First-principles data

With DFT-PBE, we obtain for RbLuSe2 [R-3m, No. 166] (uniaxial [0001] strain of +3%, laterally clamped) a lowest optical phonon at the zone centre (negative if imaginary) of 55.56 cm⁻¹.
Calculations on TiVO4 [P2, No. 3] with PET-OMat-S (machine-learned potential) yield a lowest optical phonon at the zone centre (negative if imaginary) of -25.48 cm⁻¹.
With PET-MAD-S 1.6 (machine-learned potential), we obtain for alpha-moly disilicide (-2.4% [001] uniaxial strain) a lowest optical phonon at the zone centre (negative if imaginary) of 275.2 cm⁻¹.
With GFN1-xTB (tight binding), we obtain for ordered Si0.5Ge0.5 [P3m1, No. 156] (-1% [1-100] uniaxial strain) a lowest optical phonon at the zone centre (negative if imaginary) of 49.91 cm⁻¹.